We ran HSE06 on UFeS3 [#63] (under uniaxial strain of +2.4% in the [001] direction, other dimensions fixed) (remark: doubtful: the cell isn't fully relaxed) and found that its largest single-site spin moment (m_max) is 3.552 Bohr magnetons, its strain energy Es is 6.514 meV per atom and its uniaxial stress (tension positive) is 3.945 GPa.

We ran LDA on CoNi7Si2 [#139] (remark: not the ground state) and found that its largest single-site spin moment (m_max) is 1.743 Bohr magnetons.

When SrVO3 [#11] is calculated with BEEF-vdW, the largest single-site spin moment (m_max) is 0.978 Bohr magnetons.

When BaScRhO6 [#163] ((0001) plane strained biaxially by -3%) is calculated with r²SCAN, the largest single-site spin moment (m_max) is 1.026 Bohr magnetons, the strain energy Es is 15.35 meV per atom and the mean in-plane stress σ∥ (positive = tensile) is -5.080 GPa.